amorphous In2O3 (a-In2O3), In atom (with a share of the trapped electrons; neighbours O at 2.09, 2.16, 2.24 and 2.26 Å; nearest metal In at 3.11 Å; 2.04 Å from the defect) at an O vacancy (charge 0; the missing O was bonded to 3 In; nearest metals In at 1.7 Å, In at 2.0 Å, In at 2.6 Å, In at 3.8 Å and In at 3.8 Å) by r2SCAN meta-GGA (remark: such values missed their lab check, which had only other elements; a learned potential made the glass; it may ionize in a larger cell) -> ¹¹⁵In NMR quadrupolar coupling parameter C_Q -146 MHz, asymmetry ηQ of the quadrupole coupling tensor 0.13